Compound  Space group  Method  Fermi-level density of states [per eV per atom]
Ti2Rh2Zn3  C2/m  r2SCAN  0.41
ScCoSn4  I4/mcm  r2SCAN  0.41
Gd4C2Br3  Pnma  r2SCAN  0.19
Y3RhIn3Sn2  P-62m  r2SCAN  0.27
LaAcTh2As4  P2/m  r2SCAN+rVV10  0.40
TiTaZn2  P4/mmm  r2SCAN  0.43
ZrTa2Se6  C2/m  r2SCAN+rVV10  0.47
Hf3AsP2  P6_3/mmc  r2SCAN  0.40
Sr3Pd2Sn4  C2/m  r2SCAN  0.24
AlCr3VTe8  R3m  r2SCAN+rVV10  0.18
Nb9Mo7  Pm-3m  r2SCAN  0.61
Sc3CrC3  Cmcm  r2SCAN  0.34